DFT results

[PBE] rhombohedral TaGe2Sb(11-20) surface in R3m, 7.3-Å-thick slab (remark: doubtful: it includes the strain energy of another functional's geometry): E_surf = 0.53 J/m2
[PET-OMat-S (machine-learned potential)] B2 GaCo(1 1 0) surface, 12.2-Å-thick slab: E_surf = 1.33 J/m2
[PET-OMAD-S (machine-learned potential)] tetragonal NbAs(1 0 0) surface in I41md, 3.4-Å-thick slab: E_surf = 2.02 J/m2
[EAM (force field)] FePt2Ni in P4/mmm, (110) surface, 3.8 Å film: E_surf = 2.67 J/m2
[PET-MAD-S 1.6+D3(BJ) (machine-learned potential)] trigonal In2GaAlP4(11-20) surface in P3m1, 10.1-Å-thick slab: E_surf = 0.82 J/m2
[MACE-MPA-0 (machine-learned potential)] monoclinic HfTiO4(1 0 0) surface in C2/m, 5.0-Å-thick slab: E_surf = 1.08 J/m2
[PBEsol] hexagonal close-packed Zn(0001) surface, 9.9-Å-thick slab (remark: doubtful: it includes the strain energy of another functional's geometry): E_surf = 0.60 J/m2 [lab value: surface energy = 0.4 J/m² (single crystal, (0001) face, 298 K, approximate value, cleavage)]
[r²SCAN] rock salt YAs(0 0 1) surface, 11.5-Å-thick slab: E_surf = 0.74 J/m2